Computed values

Compound	Symmetry	System	Functional	Remark	Energy relative to the rocksalt structure [meV/atom]
zinc-blende MgSe	F-43m	-	PET-OMAD-S+D3(BJ) (machine-learned potential)	-	127.1
cubic GeSe	F-43m	-	SCAN	doubtful: it includes the strain energy of another functional's geometry	283.7
hexagonal ScN	P-6m2	-	LAK	-	545.6
B3 HfN	-	-	revPBE	doubtful: it includes the strain energy of another functional's geometry	206.1
ZrN	F-43m	-	DFT-PBE	doubtful: it includes the strain energy of another functional's geometry	373.2
hexagonal BaS	P63/mmc	optimized from the NiAs prototype	PET-MAD-S 1.6+D3(BJ) (machine-learned potential)	-	108.3
sphalerite-type CdTe	-	-	PET-OMat-S (machine-learned potential)	-	-176.8
zinc-blende NbN	-	-	WC	doubtful: it includes the strain energy of another functional's geometry	325.1
β-CuCl	-	-	optB88-vdW	-	-119.5
wurtzite MgO	-	-	DFT (LDA)	doubtful: it includes the strain energy of another functional's geometry	141.7
hexagonal TiC	P-6m2	-	GFN1-xTB (tight binding)	-	334.6
RbBr	P63/mmc	-	MACE-MPA-0 (machine-learned potential)	-	45.12
tetragonal GeSb	P4/mmm	-	DFT-PBE	doubtful	87.24
cubic LuS	F-43m	-	PET-OMAD-S (machine-learned potential)	-	267.7
LiCl	P63mc	-	SevenNet-l3i5 (machine-learned potential)	-	-20.53
hexagonal YN	P63/mmc	optimized from the NiAs prototype	DFT-PBEsol	doubtful: it includes the strain energy of another functional's geometry	365.0